Computed values

H diffusion in bulk hcp Ru was studied in DFT (r2SCAN) (remark: this method missed its lab check), where its activation energy of diffusion, E_a, with any defect formation energy included equals 0.52 eV. Within DFT-PBEsol, Rh boundary self-diffusion along the Σ5 (210)[001] symmetrical tilt GB in fcc Rh (remark: the same calculation in r2SCAN missed its lab check) is found to have a Q along [001] (formation + migration) of 2.10 eV, a Q along [1-20] (formation + migration) of 2.51 eV and an activation energy in the easiest direction minus the bulk value of -1.97 eV. Within RPBE, Ti diffusion along the Σ9 (114)[1-10] symmetric tilt grain boundary in bcc W (remark: the same calculation in r2SCAN missed its lab check) is found to have a Q along [1-10] (formation + migration) of 3.03 eV, a Q along [22-1] (formation + migration) of 3.87 eV, an activation energy in the easiest direction minus the bulk value of -1.94 eV and a difference between grain-boundary and bulk activation energies plus segregation energy (lowest-barrier direction) of -2.39 eV. diffusion of Co in bulk bcc Nb was studied in DFT (r2SCAN) (remark: this method missed its lab check), where its activation energy of diffusion, E_a, with any defect formation energy included equals 2.08 eV. diffusion of Ge along the boundary of a Σ7 (321)[-111] symmetric tilt bicrystal of fcc Al was studied in RPBE (remark: the same calculation in r2SCAN missed its lab check), where its Q along [-111] (formation + migration) equals 0.73 eV, its Q along [1-45] (formation + migration) equals 0.73 eV, its activation energy in the easiest direction minus the bulk value equals -0.41 eV and its difference between grain-boundary and bulk activation energies plus segregation energy (lowest-barrier direction) equals -0.67 eV. Within RPBE, germanium diffusion along the Σ5 (310)[001] symmetric tilt grain boundary in fcc gold (remark: the same calculation in r2SCAN missed its lab check; may depend on the cell's width) is found to have a Q along [001] (formation + migration) of 0.51 eV, an activation energy in the easiest direction minus the bulk value of -0.07 eV and a difference between grain-boundary and bulk activation energies plus segregation energy (lowest-barrier direction) of -0.53 eV. Within DFT (r2SCAN), Zn diffusion along the Σ5 (210)[001] symmetric tilt grain boundary in fcc Cu (remark: this method missed its lab check; may depend on the cell's width) is found to have a Q along [001] (formation + migration) of 0.85 eV, an activation energy in the easiest direction minus the bulk value of -1.05 eV and a difference between grain-boundary and bulk activation energies plus segregation energy (lowest-barrier direction) of -1.22 eV. Within RPBE, Mo self-diffusion along the Σ19 (116)[1-10] symmetric tilt grain boundary in bcc Mo (remark: the same calculation in r2SCAN missed its lab check; may depend on the cell's width) is found to have a Q along [33-1] (formation + migration) of 2.87 eV and an activation energy in the easiest direction minus the bulk value of -2.86 eV. Cu self-diffusion along the coincidence interface of Cu(111) with Si-terminated 3C-SiC(111) (13:9 supercell match, relative rotation 13.9°, with the strain (-1.4% and -1.4%) applied to SiC) was studied in DFT (r2SCAN) (remark: this method missed its lab check; an idealized interface), where its Q along [-101] (formation + migration) equals 1.60 eV, its Q along [1-21] (formation + migration) equals 1.60 eV and its activation energy in the easiest direction minus the bulk value equals -0.36 eV. Ni diffusion along the Σ5 (310)[001] symmetric tilt grain boundary in fcc Ag was studied in DFT (r2SCAN) (remark: this method missed its lab check), where its Q along [001] (formation + migration) equals 0.66 eV, its Q along [1-30] (formation + migration) equals 0.99 eV, its activation energy in the easiest direction minus the bulk value equals -0.98 eV and its difference between grain-boundary and bulk activation energies plus segregation energy (lowest-barrier direction) equals -1.28 eV. lateral O diffusion within the coincidence-lattice interface of Rh(111) on Ti-terminated TiN(111) (16:13 supercell match, relative rotation 13.9°, with the strain (-0.4% and -0.4%) applied to TiN) was studied in DFT-PBEsol (remark: the same calculation in r2SCAN missed its lab check; an idealized interface), where its Q along [-101] (formation + migration) equals 1.29 eV, its Q along [1-21] (formation + migration) equals 1.29 eV, its activation energy in the easiest direction minus the bulk value equals -0.19 eV and its difference between grain-boundary and bulk activation energies plus segregation energy (lowest-barrier direction) equals -3.10 eV. Al self-diffusion along the coincidence interface of Al(111) with Ti-terminated TiN(111) (13:12 supercell match, relative rotation 16.1°, with the strain (-1.7% and -1.7%) applied to TiN) was studied in DFT-PBEsol (remark: the same calculation in r2SCAN missed its lab check; an idealized interface), where its Q along [-101] (formation + migration) equals 1.08 eV, its Q along [1-21] (formation + migration) equals 1.08 eV and its activation energy in the easiest direction minus the bulk value equals -0.31 eV. Within DFT-PBEsol, Ir self-diffusion along the coincidence interface of Ir(111) with N-terminated TiN(111) (16:13 supercell match, relative rotation 13.9°, with the strain (0.8% and 0.8%) applied to TiN) (remark: the same calculation in r2SCAN missed its lab check; an idealized interface) is found to have a Q along [-101] (formation + migration) of 1.59 eV, a Q along [1-21] (formation + migration) of 1.59 eV and an activation energy in the easiest direction minus the bulk value of -3.11 eV. Within DFT-PBEsol, Rh self-diffusion along the coincidence interface of Rh(111) with O-terminated α-quartz SiO2(0001) (13:4 supercell match, relative rotation 13.9°, with the strain (-1.5% and -1.5%) applied to SiO2) (remark: the same calculation in r2SCAN missed its lab check; an idealized interface) is found to have a Q along [-101] (formation + migration) of 2.43 eV and a Q along [1-21] (formation + migration) of 2.43 eV. O diffusion along the coincidence interface of Mo(110) with Ta-terminated WC-type TaN(0001) (15:14 supercell match, relative rotation 0.4°, with the strain (1.4% and -0.7%) applied to TaN) was studied in DFT (r2SCAN) (remark: this method missed its lab check; an idealized interface), where its Q along [-111] (formation + migration) equals 2.21 eV and its Q along [1-12] (formation + migration) equals 1.76 eV. Within RPBE, Rh self-diffusion along the coincidence interface of Rh(111) with β-Si3N4(0001) (25:3 supercell match, relative rotation 30°, with the strain (2% and 2%) applied to Si3N4) (remark: the same calculation in r2SCAN missed its lab check; an idealized interface) is found to have a Q along [-101] (formation + migration) of 1.80 eV, a Q along [1-21] (formation + migration) of 1.80 eV and an activation energy in the easiest direction minus the bulk value of -1.64 eV.